DFT results

amorphous InGaZnO4 of low density (5.53 g/cm³), In atom (bonded to 5 O; 3.95 Å from the defect) at an O vacancy (charge +2; the missing O was bonded to 1 In, 1 Ga and 1 Zn; nearest metals Ga at 1.8 Å, Zn at 1.8 Å, In at 2.2 Å, Zn at 2.8 Å and Zn at 3.3 Å) by r2SCAN (remark: not checked against measurements; a learned potential made the glass; without the cell's charged background, about 0.2 eV higher per unit of positive charge; with the core hole its sign may differ) => initial-state ΔBE(In 1s) vs. the In mean in the defect-free film -0.36 eV, initial-state ΔBE(In 1s) vs. the same atom without the defect 0.07 eV